Relaxed structures from a DFT study of these cases:
- a 2-atom Ag cluster on θ-TaN(0001), with a full layer of NH in the places of the next N
- a single Ag adatom on θ-TaN(0001), with a full layer of NH in the places of the next N
- a 3-atom Ag cluster on θ-TaN(0001), with a full layer of NH in the places of the next N
- a 4-atom Ag cluster on θ-TaN(0001), with a full layer of NH in the places of the next N
- a 5-atom Ag cluster on θ-TaN(0001), with a full layer of NH in the places of the next N
- a 6-atom Ag cluster on θ-TaN(0001), with a full layer of NH in the places of the next N

They can include metastable forms and reference structures, such as a clean host or a free molecule. Learned potentials proposed many of the starting structures, and made any amorphous part.

A slab (AgH12N48Ta48), relaxed in PBEsol with the first 36 atoms held:
109
Lattice="10.1499 0 0 -5.0749 8.79 0 0 0 29.4" pbc="T T F"
Ta 0 0 2
Ta 5.075 0 2
Ta 2.537 1.465 2
Ta 7.612 1.465 2
Ta 0 2.93 2
Ta 5.075 2.93 2
Ta -2.538 4.395 2
Ta 2.537 4.395 2
Ta 0 5.86 2
Ta 5.075 5.86 2
Ta -2.538 7.325 2
Ta 2.537 7.325 2
N 3.383 0 3.44
N 8.458 0 3.44
N 0.846 1.465 3.44
N 5.921 1.465 3.44
N -1.692 2.93 3.44
N 3.383 2.93 3.44
N 0.846 4.395 3.44
N 5.921 4.395 3.44
N -1.692 5.86 3.44
N 3.383 5.86 3.44
N -4.229 7.325 3.44
N 0.846 7.325 3.44
Ta 0 0 4.88
Ta 5.075 0 4.88
Ta 2.537 1.465 4.88
Ta 7.612 1.465 4.88
Ta 0 2.93 4.88
Ta 5.075 2.93 4.88
Ta -2.538 4.395 4.88
Ta 2.537 4.395 4.88
Ta 0 5.86 4.88
Ta 5.075 5.86 4.88
Ta -2.538 7.325 4.88
Ta 2.537 7.325 4.88
N 3.383 0 6.309
N 8.459 0.001 6.308
N 0.846 1.465 6.308
N 5.921 1.465 6.308
N -1.692 2.93 6.309
N 3.384 2.929 6.308
N 0.845 4.395 6.306
N 5.92 4.395 6.309
N -1.693 5.86 6.308
N 3.384 5.86 6.307
N -4.229 7.325 6.309
N 0.845 7.326 6.306
Ta 0 0 7.759
Ta 5.075 0 7.758
Ta 2.538 1.465 7.759
Ta 7.612 1.465 7.759
Ta 0 2.93 7.758
Ta 5.075 2.93 7.759
Ta -2.538 4.395 7.759
Ta 2.538 4.394 7.754
Ta -0.001 5.86 7.753
Ta 5.075 5.86 7.758
Ta -2.538 7.325 7.759
Ta 2.538 7.326 7.754
N 0.846 4.395 9.149
N 3.382 5.86 9.15
N 0.846 7.325 9.149
N 8.459 0.002 9.156
N 0.846 1.468 9.159
N 5.921 1.463 9.159
N -1.69 2.931 9.16
N 3.384 2.928 9.156
N 5.919 4.396 9.16
N -1.694 5.86 9.156
N 5.919 7.324 9.16
N -1.69 8.789 9.16
Ta -0.001 0.002 10.615
Ta 2.54 1.464 10.615
Ta 7.615 1.466 10.615
Ta 0.003 2.934 10.622
Ta 5.074 2.928 10.615
Ta -2.539 4.397 10.616
Ta 2.537 4.394 10.605
Ta 0 5.86 10.604
Ta 5.07 5.86 10.622
Ta -2.539 7.323 10.616
Ta 2.537 7.326 10.605
Ta 0.003 8.786 10.622
N 8.458 -0.001 11.84
N 0.85 1.463 11.843
N 5.924 1.467 11.843
N 3.383 2.93 11.84
N 8.455 2.932 11.844
N 0.851 4.407 11.832
N 5.919 4.39 11.844
N -1.69 5.86 11.84
N 3.37 5.86 11.834
N -4.231 7.329 11.844
N 0.851 7.313 11.832
N -1.695 8.788 11.844
H 5.922 1.448 12.864
H 0.847 1.483 12.864
H -1.677 2.94 12.864
H 3.357 2.973 12.86
H 5.903 4.401 12.864
H 0.909 4.516 12.872
H -1.628 5.86 12.86
H 3.248 5.859 12.87
H 0.909 7.203 12.871
H 5.904 7.318 12.864
H 3.357 8.745 12.86
H -1.678 8.78 12.864
Ag 1.645 5.856 14.628

A slab (AgH12N48Ta48), relaxed in PBEsol with the first 36 atoms held:
109
Lattice="10.1499 0 0 -5.0749 8.79 0 0 0 29.4" pbc="T T F"
Ta 0 0 2
Ta 5.075 0 2
Ta 2.537 1.465 2
Ta 7.612 1.465 2
Ta 0 2.93 2
Ta 5.075 2.93 2
Ta -2.538 4.395 2
Ta 2.537 4.395 2
Ta 0 5.86 2
Ta 5.075 5.86 2
Ta -2.538 7.325 2
Ta 2.537 7.325 2
N 3.383 0 3.44
N 8.458 0 3.44
N 0.846 1.465 3.44
N 5.921 1.465 3.44
N -1.692 2.93 3.44
N 3.383 2.93 3.44
N 0.846 4.395 3.44
N 5.921 4.395 3.44
N -1.692 5.86 3.44
N 3.383 5.86 3.44
N -4.229 7.325 3.44
N 0.846 7.325 3.44
Ta 0 0 4.88
Ta 5.075 0 4.88
Ta 2.537 1.465 4.88
Ta 7.612 1.465 4.88
Ta 0 2.93 4.88
Ta 5.075 2.93 4.88
Ta -2.538 4.395 4.88
Ta 2.537 4.395 4.88
Ta 0 5.86 4.88
Ta 5.075 5.86 4.88
Ta -2.538 7.325 4.88
Ta 2.537 7.325 4.88
N 3.384 -0.001 6.309
N 8.458 0 6.308
N 0.846 1.464 6.306
N 5.92 1.465 6.309
N 3.383 2.93 6.308
N 8.457 2.93 6.307
N 0.846 4.396 6.306
N 5.92 4.395 6.309
N -1.692 5.86 6.308
N 3.383 5.861 6.309
N -4.229 7.324 6.309
N 0.846 7.326 6.309
Ta 0 2.93 7.749
Ta 0 -0.001 7.757
Ta 5.075 0 7.76
Ta 2.538 1.464 7.756
Ta 7.611 1.465 7.757
Ta 5.075 2.93 7.759
Ta -2.538 4.395 7.757
Ta 2.538 4.396 7.756
Ta 0 5.861 7.757
Ta 5.075 5.86 7.76
Ta -2.538 7.325 7.759
Ta 2.537 7.325 7.759
N 0.847 1.463 9.146
N 8.456 2.93 9.148
N 0.847 4.397 9.146
N 8.459 0.002 9.159
N 5.919 1.467 9.159
N 3.381 2.93 9.158
N 5.919 4.393 9.159
N -1.691 5.858 9.159
N 3.382 5.862 9.158
N -4.228 7.325 9.159
N 0.847 7.325 9.159
N -1.693 8.788 9.158
Ta 0.005 0.002 10.617
Ta 5.074 -0.001 10.615
Ta 2.534 1.461 10.614
Ta 7.61 1.47 10.617
Ta 0 2.93 10.591
Ta 5.07 2.93 10.617
Ta 2.534 4.399 10.615
Ta 7.61 4.389 10.617
Ta 0.005 5.858 10.617
Ta 5.074 5.86 10.615
Ta -2.536 7.321 10.616
Ta 2.539 7.329 10.616
N 8.462 0.007 11.843
N 0.84 1.477 11.829
N 5.916 1.462 11.843
N -1.678 2.93 11.834
N 3.373 2.93 11.842
N 0.84 4.383 11.83
N 5.916 4.397 11.843
N -1.688 5.852 11.843
N 3.386 5.862 11.842
N 0.846 7.329 11.843
N 5.921 7.32 11.843
N -1.689 8.787 11.843
H 3.367 0.016 12.863
H 8.492 0.048 12.864
H 5.929 1.468 12.863
H 0.785 1.597 12.869
H -1.541 2.93 12.864
H 3.306 2.929 12.863
H 0.785 4.261 12.869
H 5.929 4.392 12.863
H -1.659 5.812 12.864
H 3.368 5.845 12.863
H -4.235 7.343 12.863
H 0.841 7.307 12.863
Ag 0.216 2.922 14.658

A slab (AgH12N48Ta48, net moment 0.3 μB), relaxed in r2SCAN+rVV10 with the first 36 atoms held:
109
Lattice="10.1499 0 0 -5.0749 8.79 0 0 0 29.4" pbc="T T F"
Ta 0 0 2
Ta 5.075 0 2
Ta 2.537 1.465 2
Ta 7.612 1.465 2
Ta 0 2.93 2
Ta 5.075 2.93 2
Ta -2.538 4.395 2
Ta 2.537 4.395 2
Ta 0 5.86 2
Ta 5.075 5.86 2
Ta -2.538 7.325 2
Ta 2.537 7.325 2
N 3.383 0 3.44
N 8.458 0 3.44
N 0.846 1.465 3.44
N 5.921 1.465 3.44
N -1.692 2.93 3.44
N 3.383 2.93 3.44
N 0.846 4.395 3.44
N 5.921 4.395 3.44
N -1.692 5.86 3.44
N 3.383 5.86 3.44
N -4.229 7.325 3.44
N 0.846 7.325 3.44
Ta 0 0 4.88
Ta 5.075 0 4.88
Ta 2.537 1.465 4.88
Ta 7.612 1.465 4.88
Ta 0 2.93 4.88
Ta 5.075 2.93 4.88
Ta -2.538 4.395 4.88
Ta 2.537 4.395 4.88
Ta 0 5.86 4.88
Ta 5.075 5.86 4.88
Ta -2.538 7.325 4.88
Ta 2.537 7.325 4.88
N 3.383 0 6.314
N 8.458 0 6.315
N 0.846 1.465 6.314
N 5.921 1.465 6.314
N -1.692 2.93 6.314
N 3.383 2.93 6.315
N 0.846 4.395 6.313
N 5.921 4.395 6.314
N -1.692 5.86 6.315
N 3.383 5.86 6.313
N -4.229 7.325 6.314
N 0.846 7.325 6.313
Ta 0 0 7.77
Ta 5.075 0 7.769
Ta 2.537 1.465 7.77
Ta 7.612 1.465 7.77
Ta 0 2.93 7.769
Ta 5.075 2.93 7.77
Ta -2.538 4.395 7.77
Ta 2.537 4.395 7.767
Ta 0 5.86 7.767
Ta 5.075 5.86 7.769
Ta -2.538 7.325 7.77
Ta 2.537 7.325 7.767
N 3.389 0 9.175
N 8.458 -0.001 9.172
N 0.843 1.47 9.175
N 5.918 1.46 9.175
N -1.686 2.93 9.175
N 3.383 2.93 9.172
N 0.842 4.389 9.168
N 5.917 4.4 9.175
N -1.691 5.86 9.172
N 3.389 5.86 9.168
N 0.842 7.33 9.168
N 5.917 7.32 9.175
Ta 10.133 0 10.638
Ta 2.545 1.479 10.638
Ta 7.62 1.451 10.638
Ta 0.001 2.932 10.643
Ta 5.058 2.93 10.638
Ta -2.53 4.409 10.638
Ta 2.545 4.382 10.635
Ta -0.015 5.86 10.635
Ta 5.072 5.86 10.644
Ta -2.529 7.311 10.638
Ta 2.545 7.338 10.635
Ta 0.001 8.788 10.643
N 8.458 -0.001 11.867
N 0.853 1.452 11.866
N 5.928 1.478 11.866
N 3.383 2.931 11.867
N 8.443 2.931 11.866
N 0.854 4.41 11.862
N 5.928 4.382 11.867
N -1.691 5.86 11.867
N 3.365 5.86 11.863
N -4.222 7.338 11.866
N 0.854 7.31 11.862
N -1.707 8.789 11.866
H 0.861 1.443 12.879
H 5.936 1.487 12.879
H 8.432 2.933 12.879
H 3.365 2.961 12.879
H 0.872 4.442 12.889
H 5.933 4.371 12.879
H -1.659 5.86 12.878
H 3.326 5.86 12.888
H -4.217 7.35 12.879
H 0.873 7.276 12.888
H -1.718 8.786 12.879
H 3.366 8.761 12.878
Ag 1.67 5.855 14.588

A slab (AgH12N48Ta48, net moment 0.6 μB), relaxed in RPBE with the first 36 atoms held:
109
Lattice="10.1499 0 0 -5.0749 8.79 0 0 0 29.4" pbc="T T F"
Ta 0 0 2
Ta 5.075 0 2
Ta 2.537 1.465 2
Ta 7.612 1.465 2
Ta 0 2.93 2
Ta 5.075 2.93 2
Ta -2.538 4.395 2
Ta 2.537 4.395 2
Ta 0 5.86 2
Ta 5.075 5.86 2
Ta -2.538 7.325 2
Ta 2.537 7.325 2
N 3.383 0 3.44
N 8.458 0 3.44
N 0.846 1.465 3.44
N 5.921 1.465 3.44
N -1.692 2.93 3.44
N 3.383 2.93 3.44
N 0.846 4.395 3.44
N 5.921 4.395 3.44
N -1.692 5.86 3.44
N 3.383 5.86 3.44
N -4.229 7.325 3.44
N 0.846 7.325 3.44
Ta 0 0 4.88
Ta 5.075 0 4.88
Ta 2.537 1.465 4.88
Ta 7.612 1.465 4.88
Ta 0 2.93 4.88
Ta 5.075 2.93 4.88
Ta -2.538 4.395 4.88
Ta 2.537 4.395 4.88
Ta 0 5.86 4.88
Ta 5.075 5.86 4.88
Ta -2.538 7.325 4.88
Ta 2.537 7.325 4.88
N 3.383 0 6.335
N 8.458 0.001 6.335
N 0.846 1.465 6.336
N 5.921 1.465 6.336
N -1.692 2.93 6.335
N 3.383 2.929 6.335
N 0.846 4.395 6.334
N 5.92 4.395 6.336
N -1.693 5.86 6.335
N 3.383 5.86 6.334
N -4.229 7.325 6.336
N 0.846 7.325 6.334
Ta 0 0 7.815
Ta 5.075 0 7.814
Ta 2.537 1.465 7.815
Ta 7.612 1.465 7.815
Ta 0 2.93 7.814
Ta 5.075 2.93 7.815
Ta -2.538 4.395 7.815
Ta 2.538 4.395 7.812
Ta -0.001 5.86 7.812
Ta 5.075 5.86 7.814
Ta -2.538 7.325 7.815
Ta 2.538 7.325 7.813
N 8.458 0.001 9.24
N 0.846 1.466 9.241
N 5.921 1.464 9.241
N -1.691 2.931 9.241
N 3.383 2.929 9.24
N 0.846 4.396 9.237
N 5.919 4.396 9.241
N -1.693 5.86 9.239
N 3.382 5.86 9.238
N 0.846 7.324 9.237
N 5.919 7.324 9.241
N -1.691 8.789 9.241
Ta 0 0.001 10.727
Ta 2.538 1.464 10.727
Ta 7.613 1.467 10.727
Ta 0.001 2.932 10.729
Ta 5.075 2.929 10.727
Ta 2.538 4.394 10.722
Ta 7.611 4.396 10.727
Ta -0.001 5.86 10.72
Ta 5.072 5.86 10.729
Ta -2.539 7.324 10.727
Ta 2.538 7.327 10.722
Ta 0.001 8.788 10.729
N 8.458 0.001 11.98
N 0.847 1.464 11.982
N 5.922 1.465 11.982
N -1.692 2.932 11.982
N 3.384 2.929 11.98
N 0.848 4.4 11.976
N 5.919 4.394 11.982
N -1.691 5.86 11.979
N 3.377 5.86 11.978
N -4.231 7.327 11.982
N 0.848 7.32 11.976
N -1.692 8.788 11.982
H 0.845 1.475 13
H 5.92 1.454 13
H -1.683 2.937 13
H 3.37 2.95 12.998
H 5.914 4.399 13
H 0.868 4.451 13
H -1.655 5.86 12.997
H 3.325 5.86 12.999
H 0.867 7.268 13
H 5.913 7.321 13
H -1.683 8.783 13
H 3.37 8.771 12.998
Ag 1.458 5.862 15.435
